| formula | case | theory | remark | result |
|---|---|---|---|---|
| amorphous oxide of Ga and Zn in the atomic ratio 1:5 | Zn atom (bonded to 4 O; 3.74 Å from the defect) at an O vacancy (charge +2; the missing O was bonded to 1 Ga and 3 Zn; nearest metals Zn at 1.8 Å, Zn at 2.1 Å, Zn at 2.3 Å, Ga at 2.5 Å and Zn at 3.2 Å) | HSE06 on r²SCAN geometries | such values missed their lab check; a learned potential made the glass | ⁶⁷Zn C_Q 16.2 MHz |
| non-crystalline In–Ga–Zn oxide with [In]:[Ga]:[Zn] = 1:3:6 | Zn atom (bonded to 5 O; 3.90 Å from the defect) at an O vacancy (charge 0; the missing O was bonded to 2 Ga and 1 Zn; nearest metals Ga at 1.0 Å, Ga at 2.0 Å, Zn at 2.4 Å, Zn at 3.1 Å and Zn at 3.6 Å) | LAK on r²SCAN geometries | such values missed their lab check; a learned potential made the glass | ⁶⁷Zn C_Q 10.0 MHz |
| amorphous oxide of In and Zn in the atomic ratio 1:2 | Zn atom (bonded to 5 O; 3.65 Å from the defect) at interstitial H (charge -1; as H on metal; nearest metals Zn at 1.8 Å, In at 1.9 Å, In at 2.3 Å, Zn at 2.8 Å and Zn at 3.2 Å) | HSE06 on r²SCAN geometries | such values missed their lab check; a learned potential made the glass; usually not the lowest form at this charge; includes a lasting rearrangement of the glass | ⁶⁷Zn C_Q 16.8 MHz |
| amorphous Ga-Zn oxide (Ga:Zn = 1:1) | Zn atom (bonded to 4 O; to 3 O without the defect; 2.19 Å from the defect) at interstitial H (charge -1; as a hydroxyl; nearest metals Zn at 2.2 Å, Zn at 2.3 Å, Ga at 2.4 Å, Ga at 2.5 Å and Zn at 2.6 Å) | LAK on r²SCAN geometries | such values missed their lab check; a learned potential made the glass; metals trap two of the electrons; includes a lasting rearrangement of the glass; the sign means little, as η is near 1 | ⁶⁷Zn C_Q 11.8 MHz |
| amorphous oxide of In and Zn in the atomic ratio 1:5 | Zn atom (bonded to 4 O; 3.11 Å from the defect) at two interstitial H from a split H2 (charge 0; as one H on metal and a hydroxyl; the metals nearest to either H are Zn at 1.7 Å, Zn at 1.7 Å, Zn at 2.3 Å, Zn at 2.4 Å and Zn at 2.6 Å) | LAK on r²SCAN geometries | such values missed their lab check; a learned potential made the glass | ⁶⁷Zn C_Q 21.6 MHz |
| amorphous Ga-Zn oxide (Ga:Zn = 1:2) | Zn atom (neighbours O at 1.88, 1.95, 2.01 and 2.01 Å; nearest metal Zn at 2.89 Å; 2.44 Å from the defect) at interstitial H (charge +1; as a hydroxyl; nearest metals Zn at 2.4 Å, Zn at 2.4 Å, Zn at 2.4 Å, Ga at 2.6 Å and Zn at 2.8 Å) | LAK on r²SCAN geometries | such values missed their lab check; a learned potential made the glass; includes a lasting rearrangement of the glass | ⁶⁷Zn C_Q 21.5 MHz; EFG tensor asymmetry 0.74 |
| amorphous In-Ga-Zn oxide (In:Ga:Zn = 2:1:3) | Zn atom (bonded to 4 O at 1.89 to 2.03 Å), defect-free, quenched sample 6 | LAK on r²SCAN geometries | such values missed their lab check; a learned potential made the glass | ⁶⁷Zn C_Q 27.1 MHz |